formula  system  functional  remark  ¹⁷O quadrupole coupling constant (C_Q) [MHz]
melt-quenched amorphous InGaZnO4 (quench rate 270 K/ps)  O atom (bonded to 3 Ga at 1.78 to 1.96 Å), quenched sample no. 7, free of defects  HSE06 on r²SCAN geometries  such values missed their lab check; a learned potential made the glass  4.92